Computed values

orthorhombic AuLi7N2 [Cmmm] | r2SCAN | calculated density: 3.56 g/cm3 | energy above the convex hull of competing phases: 15 meV atom⁻¹ | cohesive energy: 2.85 eV/atom
trigonal ZnLa2O4 [P-3m1] | r2SCAN | calculated density: 5.35 g/cm3 | energy above the convex hull of competing phases: 85 meV atom⁻¹
orthorhombic Ti2CaSrO6 [Pmc21] | r2SCAN+rVV10 | atomic volume: 11.5 Å³ per atom
cubic Tl3RbI4 [Pm-3m] | G0W0 with spin-orbit coupling | calculated energy band gap: 3.20 eV
cubic TiCu3S4 [P-43m] | PBEsol | atomic volume: 19.4 Å³ per atom
cubic PtPdSr6 [Fm-3m], wavelength: 633, thickness: 10 | PBE | yellowness (b*): 12 | chroma C*: 15 | solar-weighted absorptance of a planar surface: 46 % | visible light transmission (VLT) at 10 nm film thickness: 56 % | energy width of the hyperbolic regime: 0.00 eV | 633 nm reflectivity contrast between light polarizations: 0 points
cubic InNi4Tm [F-43m] | r2SCAN, Reuss's bound at 300 K | Reuss bulk modulus KR at room temperature (r2SCAN): 146.6 GPa
monoclinic Rb4OCN2 [C2/m] | r2SCAN+rVV10 | atomic volume: 24.9 Å³ per atom
orthorhombic LuSeF [Cmcm] | PBE | magnetic moment: 0.00 μB per atom
SrSn2As2 [R-3m] | r2SCAN | calculated density: 5.63 g/cm3 | energy above the convex hull of competing phases: -20 meV atom⁻¹ | cohesive energy: 3.44 eV/atom | density of states at the Fermi energy: 0.01 per eV per atom
trigonal Hg3CsAs2 [P-3m1] | r2SCAN | atomic volume: 31.8 Å³ per atom
tetragonal K4CO4 [I-4] | r2SCAN | calculated min. direct gap: 2.78 eV
hexagonal Mo3Zn2O8 [P63mc] | r2SCAN+U | magnetic moment: 0.00 μB per atom
NbOBr2 [Cm], gap: HSE06, wavelength: 589, thickness: 500 | r2SCAN with independent particles and HSE06's gap | electronic contribution to the relative permittivity at the independent-particle level: 5.75
orthorhombic Zn3Co2Sc [Cmmm] | r2SCAN | largest atom-resolved magnetic moment: 1.55 μB | magnetization: 0.00 T | absolute spin polarisation at the Fermi level: 0.0 % | lowest energy among non-FM spin configurations, referenced to FM: -18 meV per magnetic atom
rhombohedral Er3Pb3TlTe8 [R-3m], temperature: 300 | Boltzmann equation in PET-OMat, on a structure that the potential relaxed and DFT didn't | average phonon linewidth-to-frequency ratio at room temperature from the Boltzmann transport equation with a machine-learned interatomic potential: 16.7 %
orthorhombic BiI2Cl [Immm] | r2SCAN+rVV10, averaged at 300 K | avg. mh*: 1.26 m_0
zirconium tin carbide MAX phase | r2SCAN, for the best-conducting or the mean polarisation | energy of the lowest-lying plasmon mode for the most conducting or the mean polarization: 16.25 eV
rhombohedral Zn4LiP3 [R-3m] | r2SCAN | calculated density: 4.32 g/cm3 | energy above the convex hull of competing phases: 31 meV atom⁻¹ | cohesive energy: 2.59 eV/atom
rhombohedral Ti3AgS6 [R-3] | r2SCAN+rVV10, from the optical spectrum | Drude plasma energy ħω_p: 2.31 eV
cubic rubidium aluminate [Fd-3m] | HSE06 | E_f: -2.60 eV/atom
tetragonal Pt3TiSc2 [P4/mmm] | r2SCAN | calculated energy band gap: 0.00 eV
monoclinic Sn2Ba2Se3S [Pm] | r2SCAN+rVV10 | calculated density: 5.37 g/cm3 | energy above the convex hull of competing phases: 27 meV atom⁻¹ | cohesive energy: 4.28 eV/atom
monoclinic Cu3KS2 [C2/m] | r2SCAN | ion-clamped dielectric constant: 7.18 | frequency of the lowest Γ-point optical mode: 50 1/cm | highest zone-centre vibrational frequency including the LO shift: 325 1/cm